* N_O near the a-Al2O3/a-InGaZn4O7 interface, a-InGaZn4O7 side, 2.2 Å from interface 1, site with 4 Zn nearest neighbors: HISS (remark: one site in one model; includes a wider rearrangement of the stack; the same calculation in HSE06 missed its lab check) (+5/+4) charge transition level above the a-InGaZn4O7 VBM 1.46 eV, (+4/0) charge transition level above the a-InGaZn4O7 VBM 1.89 eV
* C interstitial near the amorphous HfO2/amorphous InGaZn4O7 interface, 4.3 Å into the amorphous HfO2 from interface 1, bonded to 3 O at charge +4, bonded to 1 Hf + 2 O at charge +2: HISS (remark: one site in one model; a metastable level in HSE06; includes a wider rearrangement of the stack; not converged with the cell's size; the same calculation in HSE06 missed its lab check) (+3/+2) charge transition level above the a-InGaZn4O7 VBM 2.88 eV